Simulation summary

With PET-MAD-S 1.6+D3(BJ) (machine-learned potential), we obtain for a two-dimensional (2D) nanosheet of SrSbSe2F (P4/nmm, #129) (1-layer slab) a cleavage energy of 0.50 J/m².